{"compound": "β-ZrF4(100) with one extra ZrF4 unit", "system": "ligand transfer F* + AlCl(CH3)2 → CH3* + AlFCl(CH3), which hands CH3 to the added Zr atom (originally bonded to 6 F), 1.54 nm² surface cell", "method": "rev-vdW-DF2//r2SCAN+rVV10", "remark": "r2SCAN+rVV10 missed its lab check on barriers; a higher saddle may lie on the way; a lower path may exist; a surface atom is also pulled from its site; the product has a lower form", "overall activation energy with desorption included, taken as the largest climb from any state to a later one [eV]": 2.48}
{"compound": "hydroxylated wurtzite ZnO(0001), with 5.6 bridging OH per nm²", "system": "C atom (in C4H10Al; bonded to 3 H and C; 4.0 Å above the adsorbate-free surface's top heavy atom) of reacted AlEt3 (split into C4H10Al (on O) and C2H5 (on Zn)), coverage 0.92 per nm²", "method": "r2SCAN ΔSCF on r2SCAN+rVV10 geometries", "remark": "its lab check passed, but had no case like this; the slab has an unscreened polarization field; the slab's own field lowers the top's lines by roughly 0.2 eV against the substrate's; other products may be lower", "C 1s core ionization energy (relative to the vacuum level of the surface with no adsorbate, calibrated using one experimental peak) [eV]": 287.94}